Q: What does PBEsol give for Rh3In2S2 [R-3m]?
A: The electrical resistivity at 300 K is 60.8 μΩ·cm.

Q: What does PBEsol give for MgLa2Al7 [P-4m2, No. 115]?
A: The electrical resistivity at 300 K is 33.4 μΩ·cm.